Computed values

Q: What does DD-PBE0 give for the neutral zirconium self-interstitial in Ba$_{3}$ZrTi$_{2}$O$_{9}$ (No. 38) (simulation box of 30 atoms) (remark: doubtful)?
A: The total spin magnetic moment of the cell is 0.500 μ_B and the maximum atom-resolved spin moment is 0.136 μ_B.

Q: What does GGA-PBEsol give for a nitrogen-for-oxygen substitution (5-fold site) in Na$_{2}$AuCoO$_{4}$ (No. 38) (substitution level 1/16) (remark: not the ground state)?
A: The total spin magnetic moment of the cell is 9 μ_B and the maximum atom-resolved spin moment is 1.675 μ_B.

Q: What does v2-sregTM give for a neutral Te-on-I antisite in InTeI (C2/m) (36-atom cell)?
A: The total spin magnetic moment of the cell is 1.065 μ_B and the maximum atom-resolved spin moment is 0.433 μ_B.

Q: What does mBEEF give for substitutional zinc on the aluminum site (ZnAl) in a sheet of aluminium trichloride (AlCl₃) (1 in 8)?
A: The total spin magnetic moment of the cell is 1 μ_B and the maximum atom-resolved spin moment is 0.091 μ_B.